Calculated properties

Crystal  Case  Functional  Remark  e²Qq/h of ¹¹⁵In [MHz]  Integrated spin magnetization in the atom's Voronoi volume [electrons]
c-In2O3  substitutional Na impurity at the In site (Na_{In}), charge -1, spin 1/2, on the In site with 6 O at a mean 2.18 Å, about C1 symmetry, nucleus: In with 6 O at 2.15 to 2.22 Å, 4.54 Å from the atom with the most spin  r2SCAN on HSE06 geometries  this charge is never the stable one  143  0.000